DFT results

With r2SCAN meta-GGA, we obtain for Ti6CrFe14Si7 in R-3, rhombohedral a largest atomic magnetic moment of 2.06 Bohr magnetons, a volume magnetization μ0M of 0.00 T and an E(lowest non-FM order) − E(FM) of -6 meV per magnetic atom.